Simulation summary

Formula  Theory  Remark  Energy change of the surface reaction, each species adsorbed on its own [eV]
reaction Ni(CH2CHCH2)(Cp)* → Ni(Cp)* + CH2CHCH2* on Ni/Si-terminated NiSi(111)  rev-vdW-DF2  this method puts whole depositions too far uphill  -2.65
Ti(C6H6)(NH2)* fragmentation step giving Ti(NH2)* + C6H6* on a TiN(100) slab with an N/Ti mixed termination  optB88-vdW//rev-vdW-DF2  this method puts whole depositions too far uphill  1.59
the reaction C2H2* → CHC* + H* on Si-terminated C54-TiSi2(111)  rev-vdW-DF2  not checked against measurements  0.58
surface step Rh(CF3C(O)CC(CF3)O)(CO)2* → Rh(CO)2* + CF3C(O)CC(CF3)O* on the Rh(111) surface  RPBE//rev-vdW-DF2  this method puts whole depositions too far uphill  -0.29